## the aqueous oxidation of the Si-C bond of Si(OH)3-CH2SiH3 (a cluster model of SiC or SiCO) by H2O2, 3 further explicit waters, etchant at 1 mol/L, multistep oxidation
ωB97M-V/C-PCM//B3LYP-D4 results
remark: this method missed its lab check; in ωB97M-V/SMD it lies below a neighboring minimum, so is no barrier from that side
G(TS1) − ΣG(isolated reactants) at 25 °C (Si–O bond formation and 2 H transfers): 103.3 kJ mol⁻¹

## reduced-density amorphous InGaZnO4 (ρ = 4.75 g cm⁻³), O atom (bonded to 1 In, 1 Ga and 1 Zn; 3.05 Å from the defect) at an O vacancy holding one H (charge -1; as H on metal; the missing O was bonded to 2 In, 1 Ga and 1 Zn; nearest metals Ga at 1.7 Å, Zn at 2.6 Å, In at 2.6 Å, In at 3.0 Å and Zn at 3.4 Å)
r²SCAN results
remark: such values missed their lab check; a learned potential made the glass; it may ionize in a larger cell; metals trap two of the electrons, and in HSE06 such forms are almost never as stable as charge +1; includes a lasting rearrangement of the glass
¹⁷O C_Q: 4.48 MHz
η (EFG): 0.50

## Al3Zr (No. 139), off-center C on the Al site, the 4e Al site, D023 structure
LAK + defect scattering theory results
remark: not checked against measurements
average residual resistivity per at.% over crystal directions, dilute limit: 19.8 μΩ cm per at.%

## amorphous Ga2O3, O atom (bonded to 3 Ga; 2.74 Å from the defect) at an O vacancy holding one H (charge -1; as H on metal; the missing O was bonded to 4 Ga; nearest metals Ga at 1.2 Å, Ga at 1.5 Å, Ga at 3.2 Å, Ga at 3.4 Å and Ga at 3.4 Å)
r²SCAN results
remark: such values missed their lab check; a learned potential made the glass; metals trap two of the electrons, and in HSE06 such forms are almost never as stable as charge +1
¹⁷O C_Q: 5.48 MHz
η (EFG): 0.79

## GaN, gallium–nitrogen divacancy (Va(Ga)–Va(N)), charge -2, atom: Ga with 3 N at 1.96 to 1.99 Å, 1.8 Å from the defect
r²SCAN results
remark: the vacancy's electrons may be shared out unevenly
net Bader charge on Ga in the ground state: 1.21 e
change in Ga Bader charge relative to the perfect crystal: -0.40 e

## Ga0.75Sc0.25N in the NaCl (B1) structure containing 8.33% yttrium on the metal sites, stress-free, one quasi-random Ga32Sc12Y4N48 cell
r²SCAN results
remark: the same calculation in r2SCAN+rVV10 missed its lab check
energy difference from the wurtzite phase, E − E_wurtzite: 444.6 meV per formula unit

## ordered Hf0.5Zr0.5O2 (No. 7), complex formed by a C substitutional on O and a vacant O site (C(O)–Va(O)), polar orthorhombic phase, Hf and Zr in alternate (001) planes, charge -1, spin 1/2, on the O site with 1 Hf and 2 Zr at a mean 2.11 Å and the O site with 2 Hf and 2 Zr at a mean 2.19 Å, about C1 symmetry, nucleus: Zr with 6 O at 2.11 to 2.23 Å, with the most spin
r2SCAN on HSE06 geometries results
remark: this charge is never the stable one; the isotropic part is numerically unsure by about 3 MHz; the isotropic part lacks core polarization; in a test radical the isotropic part was over 25% off the all-electron value
a_iso(⁹¹Zr): -155 MHz

## lanthanum–aluminum co-doped tetragonal ZrO2 (P42/nmc), on 6.25% and 6.25% of cation sites respectively, with 3.12% of O sites vacant as compensation, stress-free, one quasi-random Zr28La2Al2O62 cell
GGA-PBEsol results
remark: the same calculation in r2SCAN+rVV10 missed its lab check; the tetragonal cell is distorted, and is tetragonal only on average
mean static dielectric constant at fixed strain: 29.4
lowest principal static dielectric constant at constant strain: 25.3
intermediate principal value of the clamped static dielectric tensor: 30.7
maximum principal static dielectric constant, strain-clamped: 32.1